{"compound": "SbB₄As₃O₁₆", "space_group": "I4̄", "method": "r2SCAN+rVV10", "net moment [μB/atom]": 0.00}
{"compound": "Y2Sc3Pt2", "space_group": "C2/c", "method": "r2SCAN", "net moment [μB/atom]": 0.00}
{"compound": "BeCa₂As₂", "space_group": "P6̄m2", "method": "r2SCAN+rVV10", "net moment [μB/atom]": 0.00}
{"compound": "La3GaN", "space_group": "R-3c", "method": "r2SCAN", "net moment [μB/atom]": 0.00}
{"compound": "Th₂SeS₂", "space_group": "C2/m", "method": "r2SCAN", "net moment [μB/atom]": 0.00}
{"compound": "SnS₂", "space_group": "I4̄2d", "method": "r2SCAN+rVV10", "net moment [μB/atom]": 0.00}
{"compound": "hexagonal NdPO₄", "method": "r2SCAN", "remark": "4f moments left out", "net moment [μB/atom]": 0.00}
{"compound": "ZrNb2O6F2", "space_group": "Cmm2", "method": "r2SCAN", "net moment [μB/atom]": 0.00}